{"formula": "C12H6N4O2Zn", "sg": "#7", "xc": "r2SCAN+rVV10 and r2SCAN", "vibrational frequency with the highest IR intensity [cm-1]": 1437, "IR intensity of the most intense mode [km/mol]": 653, "sum of IR intensities [km/mol]": 4669, "highest polar longitudinal optical phonon frequency [cm-1]": 3192}
{"formula": "GaInCu2S4", "sg": "#121", "xc": "r2SCAN", "vibrational frequency with the highest IR intensity [cm-1]": 241, "IR intensity of the most intense mode [km/mol]": 533, "sum of IR intensities [km/mol]": 1905, "highest polar longitudinal optical phonon frequency [cm-1]": 364}
{"formula": "Al2SrGe2O8", "sg": "#147", "xc": "r2SCAN", "vibrational frequency with the highest IR intensity [cm-1]": 781, "IR intensity of the most intense mode [km/mol]": 2835, "sum of IR intensities [km/mol]": 7574, "highest polar longitudinal optical phonon frequency [cm-1]": 1148}
{"formula": "MgCuSrF6", "sg": "#163", "xc": "r2SCAN and HSE06", "vibrational frequency with the highest IR intensity [cm-1]": 379, "IR intensity of the most intense mode [km/mol]": 874, "sum of IR intensities [km/mol]": 2024, "highest polar longitudinal optical phonon frequency [cm-1]": 535}
{"formula": "AlVO4 (aluminum vanadate)", "sg": "#63", "xc": "r2SCAN", "vibrational frequency with the highest IR intensity [cm-1]": 436, "IR intensity of the most intense mode [km/mol]": 1111, "sum of IR intensities [km/mol]": 5530, "highest polar longitudinal optical phonon frequency [cm-1]": 1060}
{"formula": "NbBiBa2O6", "sg": "#148", "xc": "r2SCAN", "vibrational frequency with the highest IR intensity [cm-1]": 52, "IR intensity of the most intense mode [km/mol]": 6275, "sum of IR intensities [km/mol]": 18463, "highest polar longitudinal optical phonon frequency [cm-1]": 646}
{"formula": "RbSO4F", "sg": "#2", "xc": "r2SCAN", "vibrational frequency with the highest IR intensity [cm-1]": 1274, "IR intensity of the most intense mode [km/mol]": 568, "sum of IR intensities [km/mol]": 1849, "highest polar longitudinal optical phonon frequency [cm-1]": 1338}
{"formula": "CaCrTi(PO4)3", "sg": "R3c", "xc": "r2SCAN+U and HSE06", "vibrational frequency with the highest IR intensity [cm-1]": 933, "IR intensity of the most intense mode [km/mol]": 4196, "sum of IR intensities [km/mol]": 21523, "highest polar longitudinal optical phonon frequency [cm-1]": 1269}
{"formula": "WZnCa2O6", "sg": "#12", "xc": "r2SCAN", "vibrational frequency with the highest IR intensity [cm-1]": 324, "IR intensity of the most intense mode [km/mol]": 1401, "sum of IR intensities [km/mol]": 10747, "highest polar longitudinal optical phonon frequency [cm-1]": 777}
{"formula": "CsErSiS4", "sg": "P212121", "xc": "r2SCAN+rVV10 and r2SCAN", "vibrational frequency with the highest IR intensity [cm-1]": 502, "IR intensity of the most intense mode [km/mol]": 400, "sum of IR intensities [km/mol]": 2143, "highest polar longitudinal optical phonon frequency [cm-1]": 589}
{"formula": "AlGa2BiO6", "sg": "#15", "xc": "r2SCAN", "vibrational frequency with the highest IR intensity [cm-1]": 833, "IR intensity of the most intense mode [km/mol]": 928, "sum of IR intensities [km/mol]": 7377, "highest polar longitudinal optical phonon frequency [cm-1]": 937}
{"formula": "La2CaSe4", "sg": "#122", "xc": "r2SCAN+rVV10 and r2SCAN", "vibrational frequency with the highest IR intensity [cm-1]": 126, "IR intensity of the most intense mode [km/mol]": 638, "sum of IR intensities [km/mol]": 2345, "highest polar longitudinal optical phonon frequency [cm-1]": 230}
{"formula": "Bi4Ca12PN3", "sg": "#229", "xc": "r2SCAN+rVV10 and r2SCAN", "vibrational frequency with the highest IR intensity [cm-1]": 261, "IR intensity of the most intense mode [km/mol]": 9686, "sum of IR intensities [km/mol]": 19483, "highest polar longitudinal optical phonon frequency [cm-1]": 491}
{"formula": "CrCaBaF7", "sg": "#13", "xc": "r2SCAN+U and HSE06", "vibrational frequency with the highest IR intensity [cm-1]": 530, "IR intensity of the most intense mode [km/mol]": 251, "sum of IR intensities [km/mol]": 2654, "highest polar longitudinal optical phonon frequency [cm-1]": 625}
{"formula": "Bi2EuO4Br", "sg": "#123", "xc": "r2SCAN and HSE06", "vibrational frequency with the highest IR intensity [cm-1]": 282, "IR intensity of the most intense mode [km/mol]": 4351, "sum of IR intensities [km/mol]": 6656, "highest polar longitudinal optical phonon frequency [cm-1]": 524}
{"formula": "MgSrBaSbAs", "sg": "#36", "xc": "r2SCAN+rVV10 and r2SCAN", "vibrational frequency with the highest IR intensity [cm-1]": 238, "IR intensity of the most intense mode [km/mol]": 282, "sum of IR intensities [km/mol]": 1300, "highest polar longitudinal optical phonon frequency [cm-1]": 261}
{"formula": "CuSrSF", "sg": "#129", "xc": "r2SCAN", "vibrational frequency with the highest IR intensity [cm-1]": 155, "IR intensity of the most intense mode [km/mol]": 385, "sum of IR intensities [km/mol]": 1067, "highest polar longitudinal optical phonon frequency [cm-1]": 400}
{"formula": "Na3FeF6", "sg": "P21/c", "xc": "r2SCAN+U and HSE06", "vibrational frequency with the highest IR intensity [cm-1]": 461, "IR intensity of the most intense mode [km/mol]": 365, "sum of IR intensities [km/mol]": 2091, "highest polar longitudinal optical phonon frequency [cm-1]": 574}
{"formula": "PbAs2O6", "sg": "#162", "xc": "r2SCAN", "vibrational frequency with the highest IR intensity [cm-1]": 496, "IR intensity of the most intense mode [km/mol]": 3461, "sum of IR intensities [km/mol]": 7016, "highest polar longitudinal optical phonon frequency [cm-1]": 756}
{"formula": "VMgO2", "sg": "#227", "xc": "r2SCAN+U and HSE06", "vibrational frequency with the highest IR intensity [cm-1]": 441, "IR intensity of the most intense mode [km/mol]": 1079, "sum of IR intensities [km/mol]": 2237, "highest polar longitudinal optical phonon frequency [cm-1]": 657}
{"formula": "SrAl2TeO6", "sg": "C2/c", "xc": "r2SCAN", "vibrational frequency with the highest IR intensity [cm-1]": 723, "IR intensity of the most intense mode [km/mol]": 1725, "sum of IR intensities [km/mol]": 7160, "highest polar longitudinal optical phonon frequency [cm-1]": 893}
{"formula": "ZnGeP2 (zinc germanium phosphide)", "sg": "#115", "xc": "r2SCAN", "vibrational frequency with the highest IR intensity [cm-1]": 354, "IR intensity of the most intense mode [km/mol]": 537, "sum of IR intensities [km/mol]": 943, "highest polar longitudinal optical phonon frequency [cm-1]": 399}
{"formula": "Mn2Si(P2O7)2", "sg": "C2/c", "xc": "r2SCAN+U and HSE06", "vibrational frequency with the highest IR intensity [cm-1]": 956, "IR intensity of the most intense mode [km/mol]": 2989, "sum of IR intensities [km/mol]": 16453, "highest polar longitudinal optical phonon frequency [cm-1]": 1318}
{"formula": "W2Bi2O9", "sg": "#60", "xc": "r2SCAN", "vibrational frequency with the highest IR intensity [cm-1]": 713, "IR intensity of the most intense mode [km/mol]": 3178, "sum of IR intensities [km/mol]": 21133, "highest polar longitudinal optical phonon frequency [cm-1]": 1011}
{"formula": "monoclinic lanthanum nickel manganite", "xc": "r2SCAN+U and HSE06", "vibrational frequency with the highest IR intensity [cm-1]": 420, "IR intensity of the most intense mode [km/mol]": 1245, "sum of IR intensities [km/mol]": 9513, "highest polar longitudinal optical phonon frequency [cm-1]": 685}
{"formula": "YInAs2O8", "sg": "#119", "xc": "r2SCAN", "vibrational frequency with the highest IR intensity [cm-1]": 776, "IR intensity of the most intense mode [km/mol]": 2981, "sum of IR intensities [km/mol]": 7841, "highest polar longitudinal optical phonon frequency [cm-1]": 940}
{"formula": "AlInS3", "sg": "#36", "xc": "r2SCAN+rVV10 and r2SCAN", "vibrational frequency with the highest IR intensity [cm-1]": 474, "IR intensity of the most intense mode [km/mol]": 548, "sum of IR intensities [km/mol]": 2152, "highest polar longitudinal optical phonon frequency [cm-1]": 524}
{"formula": "Ni(NO3)2·2H2O", "sg": "#14", "xc": "r2SCAN+U+rVV10 and HSE06", "vibrational frequency with the highest IR intensity [cm-1]": 1280, "IR intensity of the most intense mode [km/mol]": 2072, "sum of IR intensities [km/mol]": 9247, "highest polar longitudinal optical phonon frequency [cm-1]": 3681}
{"formula": "IrZnAgF6", "sg": "#163", "xc": "r2SCAN", "vibrational frequency with the highest IR intensity [cm-1]": 465, "IR intensity of the most intense mode [km/mol]": 631, "sum of IR intensities [km/mol]": 1652, "highest polar longitudinal optical phonon frequency [cm-1]": 527}
{"formula": "FeMnLiF6", "sg": "#150", "xc": "r2SCAN+U and HSE06", "vibrational frequency with the highest IR intensity [cm-1]": 468, "IR intensity of the most intense mode [km/mol]": 597, "sum of IR intensities [km/mol]": 2845, "highest polar longitudinal optical phonon frequency [cm-1]": 592}
{"formula": "Na4MgS6C6N6", "sg": "#163", "xc": "r2SCAN", "vibrational frequency with the highest IR intensity [cm-1]": 2149, "IR intensity of the most intense mode [km/mol]": 5182, "sum of IR intensities [km/mol]": 8002, "highest polar longitudinal optical phonon frequency [cm-1]": 2173}
{"formula": "wurtz-stannite GaCd2AgSe4", "xc": "r2SCAN+rVV10 and r2SCAN", "vibrational frequency with the highest IR intensity [cm-1]": 244, "IR intensity of the most intense mode [km/mol]": 178, "sum of IR intensities [km/mol]": 1250, "highest polar longitudinal optical phonon frequency [cm-1]": 260}